## monoclinic In4GaAlSb6 (C2, No. 5), Si replacing In (site 2 of 4), 1 out of 12
r2SCAN+rVV10+SOC results
remark: doubtful: it includes the strain energy of another functional's geometry
substitution energy: 1.08 eV

## monoclinic In4Ga3As6Sb (Cm, No. 8), Sn replacing As (site 2 of 6), 1 out of 18
SCAN+rVV10 results
remark: doubtful: it includes the strain energy of another functional's geometry
substitution energy: 1.39 eV

## A15 V3Co, Ru replacing vanadium, 1 out of 24
PBEsol results
substitution energy: -0.01 eV

## Sr2ZnO3 (Immm), S substituting for O (next to 1 Zn), 1 in 15
HSE06 results
substitution energy: 2.04 eV

## orthorhombic Zn8SeTe7 (Pmm2, No. 25), Al replacing Zn (site 5 of 6), 1 out of 16
r2SCAN results
substitution energy: 1.36 eV

## monoclinic In3Ga2P2As3 (Cm, No. 8), C replacing P (next to 2 Ga and 2 In), 1 out of 6
LDA results
remark: doubtful: it includes the strain energy of another functional's geometry
substitution energy: 3.12 eV

## orthorhombic Cd3ZnS3Se (Amm2, No. 38), Hg replacing Cd (next to 2 S and 2 Se), 1 out of 12
LDA results
remark: doubtful: it includes the strain energy of another functional's geometry
substitution energy: 0.67 eV

## NiAs-type AlAs (P63/mmc, No. 194), Se replacing Al, 1 out of 18
HSE06 results
remark: doubtful: it includes the strain energy of another functional's geometry
substitution energy: 2.16 eV

## tetragonal HgZnS2 (P-4m2, No. 115), Cl replacing S, 1 out of 16
LDA results
substitution energy: 0.42 eV

## tetragonal Ta2Si (I4/mcm, No. 140), Mg replacing Ta, 1 out of 16
r2SCAN results
substitution energy: 1.54 eV

## trigonal InGa4BP6 (P3m1, No. 156), Ge replacing P (site 5 of 6), 1 out of 24
PBEsol results
substitution energy: 1.58 eV

## tetragonal ScIrAu2 (P4/mmm, No. 123), La replacing Sc, 1 out of 8
HSE06 results
substitution energy: 1.26 eV

## monoclinic Y2IrSi2 (C2/m, No. 12), Ge replacing Si (next to 1 Ir, 1 Si and 7 Y), 1 out of 12
PBEsol results
substitution energy: -0.05 eV

## AgCu6 (R-3), In substituting for Ag, 1 in 4
PBEsol results
substitution energy: -0.24 eV

## cubic Fe3Ge (Fm-3m, No. 225), Mn replacing Ge, 1 out of 8
PBEsol results
substitution energy: 0.93 eV

## trigonal LaPdPb (P31m, No. 157), Mg replacing Pb, 1 out of 9
r2SCAN results
substitution energy: 0.49 eV

## cubic Nb6RuAu (Pm-3, No. 200), Ag replacing Ru, 1 out of 4
r2SCAN results
substitution energy: 1.83 eV

## hexagonal NbAu2 (P6/mmm, No. 191), Cr replacing Nb, 1 out of 9
r2SCAN+rVV10 results
remark: doubtful
substitution energy: 1.02 eV

## tetragonal AgGaTe2 (I-42d, No. 122), In replacing Ag, 1 out of 8
LDA results
remark: doubtful: it includes the strain energy of another functional's geometry
substitution energy: 0.90 eV

## UCu2Ge2 (I4/mmm), Hf substituting for U, 1 in 5
LDA results
remark: doubtful: it includes the strain energy of another functional's geometry
substitution energy: -0.49 eV

## cubic LaAuCu4 (F-43m, No. 216), Pt replacing Au, 1 out of 4
PBEsol results
substitution energy: -0.16 eV

## tetragonal CsHS (I4/m, No. 87), Sb replacing S, 1 out of 8
PBEsol results
substitution energy: 2.99 eV

## MgPd7As2Te2 (I4/mmm), Cl substituting for Te, 1 in 4
N12 results
remark: doubtful: it includes the strain energy of another functional's geometry
substitution energy: 0.56 eV

## orthorhombic LaNi4Si (Cmmm, No. 65), Zr replacing La, 1 out of 6
PET-OMAD-S (machine-learned potential) results
substitution energy: -0.54 eV